First-principles data

Q: What does ωB97X-D3(BJ) give for the gas-phase oxidative addition of CH$_3$OH to CuCl to form CuH(CH$_3$O)Cl?
A: The Cu Hirshfeld charge (first reactant) is 0.42 e, the O–H bond length (reacting bond, second reactant) is 0.96 angstrom, the second-reactant Mayer bond order for the O–H bond that undergoes reaction is 0.98 and the Hirshfeld charge on O in the second reactant is -0.26 e.